La6SbS5 [#12] was studied in r²SCAN+rVV10, where its spectral width of the indefinite-permittivity range equals 0.00 eV and its interband ε2 averaged over 800–2500 nm equals 11.
Within r²SCAN+rVV10, La6SbAs3P2 [#12] is found to have an imaginary dielectric function ε2 (interband only) at 0.5 eV of 8.7, an imaginary dielectric function ε2 (interband only) at 0.75 eV of 11, an imaginary dielectric function ε2 (interband only) at 1 eV of 9.9, an imaginary dielectric function ε2 (interband only) at 1.25 eV of 9.1, an imaginary dielectric function ε2 (interband only) at 1.5 eV of 8.7 and an imaginary dielectric function ε2 (interband only) at 2 eV of 8.1.